Simulation summary

Compound & Space group & Case & Theory & Remark & Result \\
\hline
reaction in which OH⁻, accompanied by N(CH3)4⁺, splits the Si–N bond of the silicon nitride model fragment Si(NHSiH3)2(NH2)-NHSiH3 in an aqueous medium & - & microsolvated by 3 additional H2O, c(preassociated etchant) = 1 mol/L, associative path & ωB97M-V/C-PCM//B3LYP-D4 & this method missed its lab check; in ωB97M-V/SMD it lies below a neighboring minimum, so is no barrier from that side & free energy at 25 °C of the third activated complex (cleavage of the Si-N bond) with the separated reactants taken as zero 42.1 kJ/mol \\
reactant complex of the gas-phase abstraction Ir(Me-amd)(CO)2 + O → Ir(CH3NC(CH2)NCH3)(CO)2 + OH & - & triplet; Me-amd: N,N'-dimethylacetamidinate & ωB97X-D3(BJ) & - & entropy minus the summed entropies of the isolated reactants, all at 1 bar and 298 K -130.1 J/(mol K); internuclear distance R(Ir–O) of the additional bond between the two reactant fragments 2.05 Å; Mayer bond order for the additional inter-reactant Ir-O bond 0.78; overall charge on the first reactant's atoms by Hirshfeld (stockholder) partitioning 0.30 e; net spin population (α − β) on the first reactant moiety 0.84 \\
Al on Hf's site near the interface of amorphous HfO2 on amorphous Al2O3 & - & 5.5 Å into the amorphous HfO2 from interface 2, at a site bonded to 6 O & hybrid DFT (HSE06) & one site in one model; a metastable level; involves a charge at which the stack's own anions bond to each other; this method missed its lab check; includes rebonding & vertical transition level relative to the a-HfO2 valence band maximum, q = +1 → 0 5.38 eV; E(q = 0, geometry of q = +1) − E(q = 0, relaxed geometry) 3.98 eV; configuration-coordinate difference ΔQ between the +1 and 0 charge states 6.0 amu^½ Å \\
monoclinic zirconia & P2_1/c & complex of oxygen-site carbon and zirconium-site calcium, charge +4, at a 3-fold site of O, C1 symmetry, local vibrational mode: the 2nd highest of 4 & DFT (r2SCAN) & - & mode kinetic energy fraction on the defect C 0.72; fractional contribution to the mode's kinetic energy from the larger contributor of 2 oxygen atoms 1.29 Å from the defect's carbon 0.16; fraction of the mode's kinetic energy on an O atom 1.29 Å from the defect's C (smaller fraction of 2 such atoms) 0.10 \\
Ge4SeS3 & P-1 & Sb on S's site, an ordered alloy, on the 2i site with 3 Ge neighbours at a mean 2.44 Å & DD-RSH-CAM & - & distance between Sb and its nearest neighbor Ge in the +1 charge state 2.70 Å; magnitude of the Sb displacement from its lattice site for defect charge +1 0.44 Å; distance between Sb and its nearest neighbor Ge in the 0 charge state 2.70 Å; magnitude of the Sb displacement from its lattice site for defect charge 0 0.12 Å; distance between Sb and its nearest neighbor Ge in the -1 charge state 2.69 Å; magnitude of the Sb displacement from its lattice site for defect charge -1 0.21 Å \\
RuSi (ruthenium monosilicide) & Pm-3m & uniaxial tension along [111] superimposed on a constant hydrostatic tensile stress of 2 GPa, other stress components relaxed, stress and strain relative to the hydrostatic state & DFT (r2SCAN) & past the first instability in r2SCAN & separation of the ruthenium–silicon neighbours most extended by the load at 22.5% applied tensile strain 3.098 Å; separation of the ruthenium–silicon neighbours most extended by the load at 25% applied tensile strain 3.161 Å; separation of the ruthenium–silicon neighbours most extended by the load at 27.5% applied tensile strain 3.225 Å; separation of the ruthenium–silicon neighbours most extended by the load at 30% applied tensile strain 3.288 Å; separation of the ruthenium–silicon neighbours most extended by the load at 32.5% applied tensile strain 3.351 Å \\
reaction Ti(N(CH3)2)4(g) → Ti(s) + 4 HCN(g) + 2 H2(g) + 4 CH4(g) & - & - & CCSD(T) with measured sublimation enthalpies & - & reaction enthalpy at 298 K 4.97 eV \\
isolated Ni atom dissolved in a-SiOC (9% C, no H) & - & 0 charge state, average over supercells & HSE06 on r²SCAN geometries & not checked against measurements; the glass is a bond-switching model & Em for migration 10 Å away from the lowest-energy site 2.30 eV \\